Computed values

## surface reaction cyclo[C(CH2CH3)CH2CH2CH2CH](ads) → cyclo[C(CH2CH3)CH2CH2CHCH](ads) + H(ads) on Rh(111)
harmonic transition-state theory on rev-vdW-DF2 results
remark: this method missed its lab check on barriers
log10 k_f(200 °C) in s⁻¹: 10.9
log10 k_f(300 °C) in s⁻¹: 11.3
log10 k_f(400 °C) in s⁻¹: 11.6
log10 of the reverse rate constant in s⁻¹ at 300 °C, per site at unit coverages: 6.6
log₁₀ of the surface reaction probability per collision from the gas phase at 300 °C: 0.0